We ran optPBE-vdW on CaMg5Sn6 (space group C2/m) and found that its calculated band-gap energy is 0.00 eV.